HSE06 run on Co2Ag3Cu [P3m1], (11-20) surface plane, film thickness 8.1 Å finished: net magnetization = 0.68 μB per atom
LDA+U run on Ba3Ti2MnO9 [P-3m1] finished: net magnetization = 0.20 μB per atom
r2SCAN run on PdNi2 [P-3m1], (10-10) surface, 9.0 Å film finished: net magnetization = 0.66 μB per atom
r2SCAN run on Fe5Co2 [R-3m] finished: net magnetization = 2.42 μB per atom